Crystal & System & Functional & Remark & Result \\
\hline
amorphous phase of InGaZnO4 (270 K/ps quench) & 24 In atoms, pristine, quenched model 8 & DFT-r2SCAN & not checked against measurements; a learned potential made the glass & σ of the initial-state In 1s CLS over atoms 0.28 eV; most negative initial-state In 1s XPS chemical shift from the mean binding energy -0.72 eV; largest positive deviation of the initial-state In 1s core-electron binding energy (CEBE) from its mean over the atoms 0.54 eV \\
amorphous SiO2 with 4.1 OH per nm² & etch step (*O)3Si(OH) + HF(g) + HF(g) → (*O)2SiF(OH) + *OH + HF(g) (HF breaking the Si-O back bond, with a second HF as the proton's relay), at a site where one Si atom starts bonded to O at 1.59, O at 1.61, O at 1.64, O at 1.65 Å, 1.45 nm² cell & r²SCAN+rVV10 & one patch of a glass that a learned potential made; one site of one small amorphous model; the surface is metastable, as it has a lower form & zero-point contribution to E_coads of both molecules before reaction 0.16 eV; ΔZPE of reaction (separated reactants → separated products) 0.10 eV \\